Computed values

glassy InGaZnO4, Ga atom (neighbours O at 1.95, 1.97, 2.05, 2.07 and 2.07 Å; H at 1.70 Å; nearest metal Ga at 3.02 Å; 1.7 Å from the defect) at interstitial H (charge -1; as H on metal; nearest metals Ga at 1.7 Å, Zn at 1.8 Å, Ga at 2.9 Å, Zn at 2.9 Å and Ga at 3.2 Å) by r2SCAN ΔSCF (remark: not checked against measurements; a learned potential made the glass; usually not the lowest form at this charge; without the cell's charged background, about 0.2 eV higher per unit of positive charge) -> Ga 2p XPS binding energy shift vs. the mean over Ga atoms in the defect-free film -0.34 eV